[LAK on r²SCAN geometries] a-InGaZnO4 at a low density of 5.53 g/cm³, O atom (bonded to 2 In and 1 Ga; 2.73 Å from the defect) at an O vacancy (charge +2; the missing O was bonded to 2 In and 1 Ga; nearest metals In at 2.2 Å, Ga at 2.3 Å, In at 2.4 Å, In at 3.3 Å and Ga at 3.6 Å) (remark: such values missed their lab check; a learned potential made the glass): nuclear quadrupole coupling constant C_Q of ¹⁷O = 4.65 MHz
[LAK on r²SCAN geometries] amorphous In-Ga-Zn oxide (In:Ga:Zn = 1:3:2), O atom (bonded to 1 In and 3 Zn; 3.43 Å from the defect) at an O vacancy (charge 0; the missing O was bonded to 2 In and 1 Ga; nearest metals In at 1.6 Å, Ga at 1.9 Å, In at 2.0 Å, Ga at 3.2 Å and Ga at 3.2 Å) (remark: such values missed their lab check; a learned potential made the glass): nuclear quadrupole coupling constant C_Q of ¹⁷O = -2.62 MHz